Simulation summary

DFT-PBE predicts that O-site Cl ($\mathrm{Cl_{O}}$) (site 6 of 6) in barium strontium titanium oxide Ba$_{2}$SrTi$_{3}$O$_{9}$ [P4mm, no. 99] (11.1% Cl) (remark: doubtful) has a net spin moment of the cell of 0.194 μB and a largest spin moment on one atom of 0.072 μB.
DFT-PBE predicts that S-site As ($\mathrm{As_{S}}$) in potassium yttrium sulfide KYS$_{2}$ [R$\bar{3}$m, no. 166] (7.14% As) has a net spin moment of the cell of 0.999 μB and a largest spin moment on one atom of 0.293 μB.
WC gives Ti-site vanadium in rubidium potassium titanium chloride RbKTiCl$_{6}$ [F$\bar{4}$3m, no. 216] (1 in 4) a net spin moment of the cell of 1 μB and a largest spin moment on one atom of 0.992 μB.
DFT (LDA) predicts that Te-site As ($\mathrm{As_{Te}}$) in ordered MgSe$_{0.5}$Te$_{0.5}$ [Pmn2$_{1}$, no. 31] (1 in 8) (remark: doubtful: the moment doesn't fit the electron count, so bands are partly filled on this k-mesh) has a net spin moment of the cell of 0.778 μB and a largest spin moment on one atom of 0.162 μB.